Calculated properties

crystal; space group; system; theory; remark; result
CuAu-ordered GaAlAs2; -; -; PBEsol; -; lowest optical phonon frequency at Γ (imaginary shown as negative) 80.96 cm⁻¹
HfZrTi2O8; Cm; -; PBEsol; -; "lowest optical phonon frequency at Γ (imaginary shown as negative) 94.37 cm⁻¹; mean clamped-ion dielectric constant 4.891; static refractive index n(0) averaged over directions 2.212"
HfWO2; P-6; -; PET-OMat-S (machine-learned potential); -; lowest optical phonon frequency at Γ (imaginary shown as negative) -150.5 cm⁻¹
Pb4SSe2Te; R3m; -; PET-OMat-S (machine-learned potential); -; lowest optical phonon frequency at Γ (imaginary shown as negative) 18.39 cm⁻¹
MgGeN2; P3m1; -; r2SCAN; -; lowest optical phonon frequency at Γ (imaginary shown as negative) 165.1 cm⁻¹
Ta3Hf4ZrSi8; Pmm2; -; PET-OMat-S (machine-learned potential); -; lowest optical phonon frequency at Γ (imaginary shown as negative) -81.13 cm⁻¹
NaHF2; R-3m; under uniaxial strain of -2.4% in the [0001] direction; PBE+D3(BJ); doubtful; lowest optical phonon frequency at Γ (imaginary shown as negative) 160.1 cm⁻¹
HfSnO4; Cmmm; -; PET-OMat-S (machine-learned potential); -; lowest optical phonon frequency at Γ (imaginary shown as negative) 65.30 cm⁻¹
Li2AgBi; Cmcm; -; PBE; -; lowest optical phonon frequency at Γ (imaginary shown as negative) 15.30 cm⁻¹
half-Heusler ZrPtGe; F-43m; using the TiPtGe cell parameters; r2SCAN; -; lowest optical phonon frequency at Γ (imaginary shown as negative) 214.0 cm⁻¹
In2Sb2S3Te3; Cm; -; PET-OMat-S+D3(BJ) (machine-learned potential); -; lowest optical phonon frequency at Γ (imaginary shown as negative) 32.57 cm⁻¹
Ga2AlAs2Sb; I-4m2; under biaxial strain of +1% in the (001) plane; PET-MAD-S 1.6 (machine-learned potential); -; lowest optical phonon frequency at Γ (imaginary shown as negative) 70.16 cm⁻¹
TiSnSe4; -; sheet; PBEsol; -; lowest optical phonon frequency at Γ (imaginary shown as negative) 13.70 cm⁻¹
SnBiSbS4; R3m; -; LDA; doubtful: it relaxed to a cell whose proportions differ from the given one's by over 8%; lowest optical phonon frequency at Γ (imaginary shown as negative) 20.53 cm⁻¹
SnAlS2F; P4/mmm; -; PET-MAD-S 1.6 (machine-learned potential); -; lowest optical phonon frequency at Γ (imaginary shown as negative) -125.9 cm⁻¹
SnGeS2; Cm; -; PBEsol; -; lowest optical phonon frequency at Γ (imaginary shown as negative) 56.25 cm⁻¹
TiSiO4; I-4; using the SnSiO4 cell parameters; PBE; -; "lowest optical phonon frequency at Γ (imaginary shown as negative) 84.13 cm⁻¹; mean clamped-ion dielectric constant 2.725"
C16 Zr2Rh; -; under biaxial strain of -2.25% in the (001) plane; PBEsol; -; lowest optical phonon frequency at Γ (imaginary shown as negative) 100.0 cm⁻¹
SnGe2SiO8; Immm; -; rigid-ion Morse (force field); -; lowest optical phonon frequency at Γ (imaginary shown as negative) -165.3 cm⁻¹
rhombohedral WS2; -; under biaxial strain of -1% in the (10-10) plane; GFN1-xTB (tight binding); -; lowest optical phonon frequency at Γ (imaginary shown as negative) 310.5 cm⁻¹
Pd3Cu; Pmmm; -; EAM (force field); -; lowest optical phonon frequency at Γ (imaginary shown as negative) 88.07 cm⁻¹
Mg2Sb2O7; C2/m; -; SevenNet-0 (machine-learned potential); -; lowest optical phonon frequency at Γ (imaginary shown as negative) 18.07 cm⁻¹
AgAu2; Immm; under biaxial strain of -1.5% in the (001) plane; PBEsol; -; lowest optical phonon frequency at Γ (imaginary shown as negative) 72.16 cm⁻¹
W3Ni2Al4; C222; -; MACE-MPA-0 (machine-learned potential); -; lowest optical phonon frequency at Γ (imaginary shown as negative) -83.26 cm⁻¹
Ge5Si; P-3m1; under biaxial strain of -1% in the (0001) plane; r2SCAN; -; lowest optical phonon frequency at Γ (imaginary shown as negative) 50.09 cm⁻¹
Mo2Te3S; -; atomically thin sheet, under an in-plane biaxial strain of +1.2%; PBEsol; -; lowest optical phonon frequency at Γ (imaginary shown as negative) 85.51 cm⁻¹
InSc2AlN4; P3m1; -; PBE; -; lowest optical phonon frequency at Γ (imaginary shown as negative) 84.33 cm⁻¹
PtTe2; -; atomically thin sheet, under an in-plane biaxial strain of +1%; PET-OMAD-S (machine-learned potential); -; lowest optical phonon frequency at Γ (imaginary shown as negative) 130.5 cm⁻¹
Hf3ZrO8; P-42m; -2% uniaxial strain along [001]; PBEsol; -; "lowest optical phonon frequency at Γ (imaginary shown as negative) 92.05 cm⁻¹; mean clamped-ion dielectric constant 5.331; static refractive index n(0) averaged over directions 2.309; optical anisotropy Δn (ne − no) -0.120"
ScTaCdAs; Pmmn; -; PET-OMAD-S (machine-learned potential); -; lowest optical phonon frequency at Γ (imaginary shown as negative) -62.71 cm⁻¹
Li6MnCl8; Fm-3m; -; PET-OMat-S (machine-learned potential); -; lowest optical phonon frequency at Γ (imaginary shown as negative) 97.00 cm⁻¹
Sc3In2N5; I4/mmm; under biaxial strain of -3% in the (001) plane; PET-OMat-S (machine-learned potential); -; lowest optical phonon frequency at Γ (imaginary shown as negative) 84.93 cm⁻¹